DFT results

O interstitial near the amorphous SiO2/amorphous InGaZnO4 interface, d = 3.7 Å from interface 1 into a-InGaZnO4, bonding: 1 O (q = +2), 2 Ga + 1 In (q = -2) by HSE06 (remark: one site in one model; a metastable level; the glass itself may hold the carrier; includes a wider rearrangement of the stack; not converged with the cell's size; its depth differs with its charge; this method missed its lab check; includes rebonding) -> vertical CTL (-1 → -2) referenced to the VBM of a-InGaZnO4 3.55 eV, E_relax after vertical transition (-1 → -2) 1.86 eV, vertical CTL (-2 → -1) referenced to the VBM of a-InGaZnO4 0.19 eV, E_relax after vertical transition (-2 → -1) 1.50 eV, total mass-weighted displacement, -1/-2 9.2 amu^½ Å
amorphous Si3N4 slab bearing 4.3 NH2 and 4.3 NH per square nanometer of surface, etch step (*N)3Si(OH) + H2O(g) → (*N)2Si(OH)2 + *NH (H2O breaking the Si-N back bond), Si center, neighbors before reaction O (1.65 Å), N (1.74 Å), N (1.75 Å) and N (1.77 Å), scission of the 1.77 Å bond, 1.16 nm² cell by transition-state theory on RPBE//r²SCAN+rVV10 (remark: r2SCAN+rVV10 missed its lab check on barriers; a lower path may exist; its edge-sharing tetrahedra may be unusually reactive; one patch of a glass that a learned potential made; one site of one small amorphous model; the surface is metastable, as it has a lower form) -> log10 of the reaction rate per free site in s⁻¹ from the gas phase at 1 Torr and 25 °C -34.8, log10 of the reaction rate per free site in s⁻¹ from the gas phase at 1 Torr and 250 °C -19.3, log10 of the reaction rate per free site in s⁻¹ from the gas phase at 1 Torr and 600 °C -10.9
4H-SiC (space group P63mc), B on Si's site next to Mg on Si's site, 4H polytype, charge +1, spin 1, on the quasi-cubic site of Si and the quasi-cubic site of Si, about C1 symmetry by PBEsol on HSE06 geometries (remark: such values missed their lab check; not corrected for spin contamination; values under 150 MHz may be the supercell's) -> spin-spin dipolar zero-field splitting parameter D 1152 MHz, magnitude of the zero-field splitting parameter E (spin-spin contribution only) 109 MHz
alpha-aluminium oxide, magnesium–magnesium defect pair (Mg_Al–Mg_Al), charge +1, spin 3/2, about C1 symmetry, nucleus: Al with 6 O at 1.83 to 2.01 Å, 1.83 Å from the atom with the most spin, mean of 2 alike by r²SCAN on HSE06 geometries (remark: the ground state is unsure; the isotropic part lacks core polarization) -> isotropic hyperfine parameter a for ²⁷Al -7.41 MHz, b(²⁷Al) = (A∥ − A_iso)/2 0.26 MHz